DFT results

| Compound | Symmetry | Theory | Remark | Formation energy referenced to the P3m1 phases of Ti<sub>2</sub>Se<sub>3</sub>Te and Ti<sub>2</sub>S<sub>3</sub>Te [meV atom⁻¹] |
|---|---|---|---|---|
| Ti<sub>2</sub>Se<sub>2</sub>STe | P3m1, trigonal | r2SCAN+rVV10 | doubtful: it includes the strain energy of another functional's geometry | 8.498 |